First-principles data

At the GGA-PBEsol level, tetragonal Ba2MgF6(100) in I4/mmm (film thickness 4.0 Å) shows a γ_surf of 0.37 J m-2.

At the WC level, monoclinic VMo4(001) in C2/m (film thickness 10.7 Å) (remark: doubtful: it includes the strain energy of another functional's geometry) shows a γ_surf of 3.41 J m-2.

According to HSE, tetragonal Sr3BeN2O(110) in P4/mmm (film thickness 7.9 Å) has a γ_surf of 0.57 J m-2.

According to r²SCAN+D3(BJ)-ATM+SOC, monoclinic Ga2SSeTe(010) in Cm (film thickness 7.8 Å) (remark: doubtful: it includes the strain energy of another functional's geometry) has a γ_surf of 0.39 J m-2.

According to GGA-PBEsol, the (10-10) surface of SrPd2In in R-3m (8.0 Å film) has a γ_surf of 1.02 J m-2.

As measured, W (Im-3m) has a mean surface energy of 2.8 J/m² (solid-vapor surface). According to r²SCAN, A15 W(311) (film thickness 5.1 Å) has a γ_surf of 3.78 J m-2.

At the GGA-PBEsol level, gamma-ZrH(101) (film thickness 8.1 Å) shows a γ_surf of 1.69 J m-2.

At the SevenNet-l3i5 (machine-learned potential) level, the (100) surface of Hf2TaNbO8 in Cmm2 (10.2 Å film) (remark: doubtful: a label or description may not fit the structure that was computed) shows a γ_surf of 0.69 J m-2.

At the vdW-DF level, monoclinic Pb4CdTe5(100) in C2/m (film thickness 7.7 Å) (remark: doubtful: it includes the strain energy of another functional's geometry) shows a γ_surf of 0.42 J m-2.

According to PET-OMat-S (machine-learned potential), the (100) surface of Hg2Zn3S4Se in I-4m2 (7.9 Å film) has a γ_surf of 0.26 J m-2.

At the r²SCAN level, orthorhombic Pd6CuAl2(100) in Fmmm (film thickness 4.0 Å) shows a γ_surf of 1.66 J m-2.

According to r²SCAN, tetragonal SrMgZnGe2(100) in I-4m2 (film thickness 10.9 Å) has a γ_surf of 0.94 J m-2.